Computed values

We ran vdW-DF3-opt2 on a (001) thin film of Ta2W (with a thickness of about 10 Å) and found that its DOS within ~0.2 eV of E_F is 0.887 states/eV per atom. When cesium uranate (I4/mmm, no. 139) is calculated with r2SCAN+D3(BJ)-ATM, the volume is 20.5 Å³/atom. We ran MACE-MPA-0 (machine-learned potential) on Co5RhNi5 (P1, no. 1) and found that its formation enthalpy is 0.01 eV atom⁻¹. We ran GGA-PBEsol on SrHOBr (P63mc) and found that its compression modulus is 37 GPa. When BaPb2S3 (P-3m1, no. 164) is calculated with MACE-MPA-0 (machine-learned potential), the modulus of rigidity (Hill average) is 23.84 GPa, the Hill Young's modulus E_H is 60.56 GPa, the C11 is 77.35 GPa, the C12 is 26.97 GPa, the C13 is 32.63 GPa and the C33 is 58.21 GPa. We ran GGA-PBEsol on MgHf2S4 (C2/m, no. 12) (remark: without LO-TO splitting) and found that its maximum zone-center phonon frequency (no LO-TO splitting) is 350 cm-1. When the (001) surface plane of chromium(II) bromide (P4_2/mnm, no. 136) (t_film = 3.7 Å) is calculated with PBEsol+DMFT, the largest persistent d-electron local moment in the paramagnet is 4.002 μB and the largest instantaneous d-shell magnetic moment is 4.059 μB. We ran GGA-PBEsol on ordered Pt2Ge0.2Si0.8 (C2/m, no. 12) and found that its volume is 15.5 Å³/atom. When W substituting for Ti in NiAs-type TiSe (P63/mmc) (1 in 18) is calculated with r2SCAN meta-GGA, the DOS within ~0.4 eV of E_F is 0.677 states/eV per atom. When the (110) surface plane of Hf2TiNi (P4/mmm, no. 123) (t_film = 8.8 Å) is calculated with HSE06 hybrid DFT, the calculated band gap E_g is 0.00 eV. We ran GGA-PBEsol on the (10-10) surface plane of Zr3PtPd2Al3 (P-62m, no. 189) (t_film = 11.9 Å) and found that its DOS within ~0.2 eV of E_F is 0.691 states/eV per atom. When the (001) surface plane of Fe3C-type Pt3Si (t_film = 8.3 Å) is calculated with GGA-PBEsol, the DOS within ~0.2 eV of E_F is 0.653 states/eV per atom. We ran r2SCAN meta-GGA on TaSn3S6Se2 (Pm, no. 6) and found that its DOS within ~0.4 eV of E_F is 0.174 states/eV per atom. We ran GGA-PBEsol on Ga_{Ag}× in Sc2AgGa (Fm-3m, no. 225) (relative to the pure elements, supercell of 32 atoms) and found that its defect formation energy is -0.55 eV. We ran BEEF-vdW on Cu2Au2In5Sn3 (Fmm2, no. 42) (remark: doubtful: it includes the strain energy of another functional's geometry) and found that its Au4In5Sn3–Cu4In5Sn3 mixing energy (I-42m endmembers as reference) is 5.859 meV atom⁻¹. We ran MACE-MPA-0 (machine-learned potential) on Re_{Ti} in Cr3Si-type Ti3Pt (1 out of 24) and found that its substitution energy is -0.01 eV. When the (11-20) surface plane of ordered Ga0.4Al0.6As0.4Sb0.6 (R3m, no. 160) (t_film = 6.3 Å) is calculated with r2SCAN meta-GGA, the IP is 5.20 eV. We ran HSE06 hybrid DFT on Se_{Hg}× in Tl2HgSe2 (P2_1/c, no. 14) (supercell of 30 atoms) and found that its calculated largest energy gap near the Fermi level is 0.868 eV and its calculated energy of the lowest unoccupied state relative to the highest occupied state is 0.000 eV. We ran HSE06 hybrid DFT on V_{In}× (site 4 of 7) in ordered In0.875Al0.125P0.125As0.875 (Pmm2, no. 25) (relative to the pure elements, supercell of 32 atoms) (remark: doubtful: it includes the strain energy of another functional's geometry) and found that its defect formation energy is 4.52 eV. When the (010) surface plane of ordered In0.25Ga0.25Al0.5N (C2/m, no. 12) (t_film = 7.5 Å) is calculated with HSE06 hybrid DFT, the calculated band gap E_g is 0.57 eV. We ran HSE06 hybrid DFT on the (001) surface plane of lead polonide (Fm-3m, no. 225) (t_film = 6.6 Å) and found that its electron affinity is 3.34 eV. We ran GGA-PBEsol on ScGa3Al2P6 (C222, no. 21) and found that its hole conductivity effective mass (directional harmonic mean) is 0.640 m_e and its Ga2AlP3–Sc2AlP3 mixing energy (C222 endmembers as reference) is 31.79 meV atom⁻¹. When the (100) surface plane of tetragonal TaNi3 (t_film = 3.6 Å) is calculated with vdW-DF2, the DOS within ~0.2 eV of E_F is 1.335 states/eV per atom. We ran TASK on ordered Sn0.2Ge0.6Si0.2 (Imm2, no. 44) and found that its DOS within ~0.4 eV of E_F is 0.013 states/eV per atom. We ran MACE-MPA-0 (machine-learned potential) on Au_{Ni} (11-fold site) in Ni5Si2 (P2/m, no. 10) (1 out of 20) and found that its substitution energy is 1.13 eV. When the (101) surface plane of scheelite-type lutetium orthovanadate (I4_1/a, no. 88) (t_film = 4.5 Å) is calculated with r2SCAN+rVV10, the surface energy γ is 1.02 J m⁻². When the (11-20) surface plane of ZrNbRuC (P-6m2, no. 187) (t_film = 4.7 Å) is calculated with GGA-PBEsol, the work function is 3.69 eV. When CuAsTe3 (Cmc2_1, no. 36) is calculated with GGA-PBEsol, the lowest ω_opt(Γ) (< 0 if imaginary) is 15.23 cm-1. When LaY3PtCu3 (Pmm2) is calculated with GGA-PBEsol, the DOS within ~0.4 eV of E_F is 0.809 states/eV per atom, the modulus of rigidity (Hill average) is 22.34 GPa, the Hill Young's modulus E_H is 61.02 GPa, the maximum phonon frequency at Γ (simulation cell) is 170.5 cm-1, the Y4PtCu3–La4PtCu3 mixing energy (Pmm2 endmembers as reference) is 8.391 meV atom⁻¹ and the Poisson's ratio ν_H in the Hill approximation is 0.366. We ran MN12-SX on Ir_{Pt} (next to 3 Pd and 9 Pt) in Pt6Pd2Cu (P-6m2, no. 187) (with 4.17% iridium) (remark: doubtful) and found that its DOS within ~0.4 eV of E_F is 0.652 states/eV per atom. We ran PBEsol+SOC on a (0001) thin film of Co3Pd (thickness ≈ 8 Å, Cu substituted for the outermost Pd) and found that its calculated band gap E_g is 0.00 eV. When the (101) surface plane of Au2Sn (I4/mmm, no. 139) (t_film = 10.2 Å) is calculated with GGA-PBEsol, the surface energy γ is 0.78 J m⁻².